Computed values

amorphous Ga-Zn-O with Ga:Zn = 2:1, Zn atom (bonded to 4 O; 3.64 Å from the defect) at an O vacancy holding two H (charge +2; as one H on metal and a hydroxyl; the missing O was bonded to 2 Ga and 1 Zn; nearest metals Ga at 1.7 Å, Zn at 2.0 Å, Ga at 2.5 Å, Zn at 2.9 Å and Ga at 3.1 Å) / LAK on r2SCAN geometries (remark: such values missed their lab check; a learned potential made the glass; includes a lasting rearrangement of the glass) / zinc-67 quadrupolar coupling C_Q -21.1 MHz
amorphous Ga-Zn-O with Ga:Zn = 1:1, Zn atom (bonded to 4 O; 1.91 Å from the defect) at an O vacancy (charge +2; the missing O was bonded to 1 Ga and 2 Zn; nearest metals Zn at 1.9 Å, Ga at 2.4 Å, Zn at 2.4 Å, Ga at 2.7 Å and Zn at 2.8 Å) / r2SCAN (remark: such values missed their lab check; a learned potential made the glass; the sign means little, as η is near 1) / zinc-67 quadrupolar coupling C_Q 15.5 MHz / asymmetry ηQ of the quadrupole coupling tensor 0.90
amorphous Ga-Zn-O with Ga:Zn = 1:2, Zn atom (bonded to 4 O at 1.84 to 2.24 Å), defect-free, melt-quenched sample 7 / HSE06 on r2SCAN geometries (remark: such values missed their lab check; a learned potential made the glass) / zinc-67 quadrupolar coupling C_Q 43.5 MHz
amorphous Ga-Zn oxide (Ga:Zn = 1:5), Zn atom (bonded to 4 O at 1.95 to 2.00 Å), defect-free, quenched sample 6 / r2SCAN (remark: such values missed their lab check; a learned potential made the glass) / zinc-67 quadrupolar coupling C_Q 16.2 MHz / asymmetry ηQ of the quadrupole coupling tensor 0.24